DFT results

- α-cristobalite SiO2(101) with 4.9 single silanols per nm², band of the Hf-O stretch of O bonded to Hf and Zn (mixed with the Zn-O stretch of O bonded to Hf and Zn; Si-O stretch of OH bonded to Si; one mode per cell) at the reacting site after the step Zn-O-H* + HfCl4 → Zn-O-HfCl3* + HCl (earlier: ZnMe2 binds at O-H and loses Me as CH4, then H2O replaces the grafted group's Me with OH, releasing CH4), 1.6 nm² cell: r2SCAN+rVV10 (remark: the product may have lower forms) avg. bond length (stretching bonds) 1.846 Å, longitudinal interatomic force constant (Cartesian IFC) of the bond 32.7 eV/Å², portion of the band attributable to the stated motion 41 %
- hydroxylated monoclinic HfO2(-111) with terminal and bridging OH densities of 2.3 and 2.3 nm⁻² respectively, band of the Hf-O stretch of O bonded to Hf and Si (mixed with the antisymmetric Hf-O stretch of O bonded to three Hf and Si; Si-O stretch of O bonded to three Hf and Si; one mode per cell) at the reacting site after the step O-H* + Si(nPr)Cl3 → O-Si(nPr)Cl2* + HCl, 1.3 nm² per periodic cell: r2SCAN+rVV10 (remark: the product may have lower forms) avg. bond length (stretching bonds) 2.048 Å, longitudinal interatomic force constant (Cartesian IFC) of the bond 10.3 eV/Å², portion of the band attributable to the stated motion 51 %
- β-Si3N4(0001) covered with NH2 (6.0 nm⁻²) and NH (6.0 nm⁻²), band of the C-C stretch of CH3 bonded to C (mixed with the N-C stretch of CH3 bonded to N; one mode per cell) at the reacting site after the step N-Hf(NH2)(NEtMe)2* + NH3 → N-Hf(NH2)2(NEtMe)* + HNEtMe (earlier: Hf(NEtMe)4 binds at N-H and loses NEtMe as HNEtMe, then NH3 replaces the grafted group's NEtMe with NH2, releasing HNEtMe), 1.5 nm² per periodic cell: PBEsol (remark: the product may have lower forms) avg. bond length (stretching bonds) 1.515 Å
- clean Mo(110) surface, band of the Pt-C stretch of CH3 bonded to two Mo and Pt (mixed with the Pt-C stretch of CH3 bonded to Pt; one mode per cell) at the reacting site after the step Pt(MeCp)Me3 → Pt(MeCp)Me2* + Me*, 1.1 nm² per periodic cell: rev-vdW-DF2 (remark: other bonds also changed, which the equation doesn't show; the product may have lower forms) avg. bond length (stretching bonds) 2.109 Å
- Si(001)-(2×1) surface terminated with hydrogen except at the reaction site, band of the antisymmetric Si-H stretch of SiH3 bonded to Si (2 modes per cell) at the reacting site after the step SiH3Cl(g) → SiH3* + Cl* (at the two atoms of one dimer (bare Si and bare Si)), 2.4 nm² per periodic cell: rev-vdW-DF2 (remark: the product may have lower forms) avg. bond length (stretching bonds) 1.496 Å
- amorphous Al2O3 with 7.2 OH per nm², band of the O-H stretch of OH bonded to two Al (the lower in wavenumber of 2 such; one mode per cell), 1.1 nm² cell: PBEsol (remark: one small patch, and a learned potential made the glass) avg. bond length (stretching bonds) 0.980 Å
- clean W(110) surface, band of the symmetric N-C stretch of CH3 bonded to N (one mode per cell) at the reacting site after the step SiMe3(NMe2) → SiMe3* + NMe2*, 1.1 nm² per periodic cell: r2SCAN+rVV10 (remark: the product may have lower forms) avg. bond length (stretching bonds) 1.473 Å, longitudinal interatomic force constant (Cartesian IFC) of the bond 17.1 eV/Å²
- bare a-InGaZnO4 (amorphous InGaZnO4) surface, band of the antisymmetric C-H stretch of CH3 bonded to two Zn (the higher in wavenumber of 2 such; one mode per cell) at the reacting site after the step AlMe2* → AlMe* + Me* (earlier: AlMe3 monomer dissociates at its bond to Me), 1.2 nm² per periodic cell: PBEsol (remark: one small patch, and a learned potential made the glass; the product may have lower forms) avg. bond length (stretching bonds) 1.103 Å
- clean Ir(111) surface, band of the symmetric Ir-Si stretch of SiH2 bonded to three Ir (mixed with the rock of SiH2 bonded to three Ir; bend of IrH bonded to 9 Ir and Si; one mode per cell) at the reacting site before the step SiH3* → SiH2* + H* (earlier: SiH4 dissociates at its bond to H), 1.0 nm² per periodic cell: rev-vdW-DF2 (remark: one H had left the Si atom beforehand, which the equation doesn't show) avg. bond length (stretching bonds) 2.354 Å
- GaN(10-10) fully covered with Ga–NH2 and N–H groups (one adsorbate per top-layer Ga or N), band of the Ga-N stretch of NH2 bonded to Ga (one mode per cell) at the reacting site after the step N-H* + SiMe3(NMe2) → N-SiMe3* + HNMe2, 1.0 nm² per periodic cell: rev-vdW-DF2 (remark: the product may have lower forms) avg. bond length (stretching bonds) 1.903 Å